First-principles data

When bis(hexafluoroacetylacetonato)copper adsorbed on α-cristobalite SiO2(101) with 4.9 single silanols per nm² (non-dissociative adsorption, θ = 0.61 nm⁻²) is calculated with rev-vdW-DF2//r²SCAN+rVV10 (remark: the same calculation in r2SCAN+rVV10 missed its lab check), the adsorption energy E_ads (negative = exothermic) is -0.99 eV.

When As(OEt)3 adsorbed on hydroxylated α-Al2O3(0001), with 15.3 bridging OH per nm² (coverage 0.73 per nm², intact) is calculated with HSE06-D3//r²SCAN+rVV10 (remark: not checked against measurements), the adsorption energy E_ads (negative = exothermic) is -1.21 eV.

We ran r²SCAN+rVV10 on dimethylaminosilane (DMAS) adsorbed on a bare Co(0001) slab (non-dissociative adsorption, θ = 1.19 nm⁻²) (remark: this method missed its lab check; partly dissociated, with a bond stretched by over 18%; at best metastable, as a reacted form is lower in r2SCAN+rVV10) and found that its adsorption energy E_ads (negative = exothermic) is -2.59 eV.

We ran rev-vdW-DF2//r²SCAN+rVV10 on CF₄ on hydroxylated monoclinic HfO₂(1̄11) with 2.3 terminal and 2.3 bridging OH per nm² (non-dissociative adsorption, θ = 0.76 nm⁻²) (remark: not checked against measurements) and found that its adsorption energy E_ads (negative = exothermic) is -0.24 eV.

When incoming Cl atom adsorbed on Rh(111) with 6.0 N per nm² already on the surface (1.01 nm² of surface per periodic cell) is calculated with RPBE//rev-vdW-DF2 (remark: the same calculation in rev-vdW-DF2 missed its lab check on clean surfaces; the layer has a lower arrangement that the search missed), the E_ads (negative if bound) is -2.46 eV and the E_ads − E_ads(clean surface), positive if weaker is 0.49 eV.

When SiH₃(NiPr₂) on clean NiAl(110) (non-dissociative adsorption, θ = 1.08 nm⁻²) is calculated with r²SCAN+rVV10 (remark: this method missed its lab check; partly dissociated, with a bond stretched by over 18%), the adsorption energy E_ads (negative = exothermic) is -1.66 eV.

When MgCp2 adsorbed on β-Si3N4(0001) with 6.0 NH2 and 6.0 NH per nm² (non-dissociative adsorption, θ = 0.67 nm⁻²) is calculated with HSE06-D3//r²SCAN+rVV10 (remark: not checked against measurements; partly dissociated, with a bond stretched by over 18%), the adsorption energy E_ads (negative = exothermic) is -0.85 eV.

We ran HSE06-D3//r²SCAN+rVV10 on H₂S adsorbed on Ge(100)-(2×1) with one SH and one H per dimer, all SH on the same side of the row (non-dissociative adsorption, θ = 0.78 nm⁻²) (remark: not checked against measurements) and found that its adsorption energy E_ads (negative = exothermic) is -0.34 eV.

When CH₂CCCCH₂ on the Sc/Si-terminated ScSi(010) surface (c < a < b setting) is calculated with optB88-vdW//rev-vdW-DF2 (remark: the same calculation in rev-vdW-DF2 missed its lab check), the E_ads (negative if bound) is -3.44 eV and the formation energy relative to CH₄(g) and H₂(g) is 5.58 eV.

We ran CCSD(T)-corrected RPA+rSE//r²SCAN+rVV10 on H₂O adsorbed on Si(100)-(2×1) with one NH₂ and one H per dimer, all NH₂ on the same side of the row (non-dissociative adsorption, θ = 0.85 nm⁻²) (remark: not checked against measurements) and found that its adsorption energy E_ads (negative = exothermic) is -0.49 eV.

When surface-bound SiH₄ on PtSi (011) in the b < a < c axis setting, Si-terminated is calculated with optB88-vdW//rev-vdW-DF2 (remark: the same calculation in rev-vdW-DF2 missed its lab check), the E_ads (negative if bound) is -0.28 eV.

When butanal adsorbed on W(110), with half a layer of O in threefold hollows (2×1) (coverage 0.88 per nm², intact) is calculated with rev-vdW-DF2 (remark: not checked against measurements), the adsorption energy E_ads (negative = exothermic) is -1.64 eV.